{"formula": "ordered In0.5Al0.5P", "sg": "I-42d", "case": "substitutional calcium impurity at the aluminum site", "xc": "the study of a defect (r2SCAN, against HSE06's band edges, with one trapped carrier's self-interaction removed)", "defect's formation energy in mid-gap, under the growth that favours it [eV]": 2.02}
{"formula": "MgOsWZn", "sg": "F-43m", "xc": "HSE06 hybrid DFT", "calculated band gap [eV]": 0.22}
{"formula": "RhTe5Y6", "sg": "C2/m", "xc": "r2SCAN+rVV10", "shear modulus [GPa]": 33, "Young's modulus [GPa]": 82}
{"formula": "GaN7Sc7", "sg": "P4/mmm", "xc": "r2SCAN meta-GGA", "bulk modulus [GPa]": 171}
{"formula": "LiP3", "sg": "P3112", "xc": "r2SCAN+rVV10", "formation energy [eV/atom]": -0.27}
{"formula": "Fe2La3Sb6", "sg": "Cmme", "case": "(010) surface plane", "xc": "r2SCAN meta-GGA", "surface energy [J/m2]": 0.59}
{"formula": "SrLa3Al4O12", "sg": "P4/mmm", "case": "neutral O vacancy, O-rich", "xc": "r2SCANh", "formation energy [eV]": -0.50}
{"formula": "V2O5", "sg": "P4/nmm", "case": "(001) surface", "xc": "r2SCAN meta-GGA", "surface energy [J/m2]": 0.14}
{"formula": "F8MnNi", "sg": "P2/c", "case": "(010) surface plane", "xc": "r2SCAN+rVV10", "semilocal ionisation energy [eV]": 10.16, "semilocal electron affinity [eV]": 8.99}
{"formula": "zircon-type scandium vanadate", "sg": "I41/amd", "xc": "r2SCAN meta-GGA", "electronic permittivity behind the polarons": 4.66, "static permittivity behind the polarons": 17.6, "mean energy of the longitudinal polar phonons [meV]": 72}
{"formula": "CaGa2Pd2", "sg": "P4/nmm", "xc": "r2SCAN meta-GGA", "density [g/cm³]": 6.98, "energy above competing phases [meV/atom]": 12, "cohesive energy [eV/atom]": 3.95, "states at Fermi level [per eV per atom]": 0.52}
{"formula": "Ce3C2N", "sg": "P-3m1", "xc": "r2SCAN meta-GGA", "formation energy [eV/atom]": -0.69}
{"formula": "NbSi2VZr2", "sg": "P-4m2", "xc": "r2SCAN meta-GGA", "volume [Å³/atom]": 17.2}
{"formula": "S33Ta16", "sg": "R3m", "xc": "r2SCAN+rVV10", "density [g/cm³]": 6.57, "energy above competing phases [meV/atom]": 43, "cohesive energy [eV/atom]": 5.94, "states at Fermi level [per eV per atom]": 0.35}
{"formula": "Cu17S10Te3", "sg": "C2", "xc": "r2SCAN meta-GGA", "density [g/cm³]": 5.65, "energy above competing phases [meV/atom]": 27, "cohesive energy [eV/atom]": 3.63, "states at Fermi level [per eV per atom]": 0.64}
{"formula": "LuTe2", "sg": "C2/m", "xc": "r2SCAN meta-GGA", "density [g/cm³]": 7.02, "energy above competing phases [meV/atom]": 48, "cohesive energy [eV/atom]": 4.20}
{"formula": "digallium pentatelluride", "sg": "I4/m", "xc": "r2SCAN+rVV10", "bulk modulus [GPa]": 24}
{"formula": "Cd2Cs2MgTe4", "sg": "Ibam", "xc": "r2SCAN+rVV10", "volume [Å³/atom]": 37.6}
{"formula": "AlGa4La2LuO12", "sg": "Ibca", "xc": "HSE06 hybrid DFT", "calculated least direct gap [eV]": 5.24, "calculated band gap with spin-orbit coupling [eV]": 5.22}
{"formula": "Al2GaO10Sc3Zn", "sg": "C2/c", "xc": "r2SCAN meta-GGA", "calculated band gap [eV]": 3.46}
{"formula": "Ge8RuSi3Y12", "sg": "Amm2", "xc": "r2SCAN meta-GGA", "volume [Å³/atom]": 22.6}
{"formula": "Cl2FGa", "sg": "P-1", "xc": "r2SCAN+rVV10", "density [g/cm³]": 3.21, "energy above competing phases [meV/atom]": 41, "cohesive energy [eV/atom]": 3.49}
{"formula": "CsTh2I5", "sg": "P-1", "xc": "r2SCANh", "calculated least direct gap [eV]": 0.80, "density [g/cm³]": 5.65, "energy above competing phases [meV/atom]": 49}
{"formula": "Ca23O32RbTaZr3", "sg": "Cm", "xc": "r2SCAN0", "density [g/cm³]": 3.78, "energy above competing phases [meV/atom]": 31}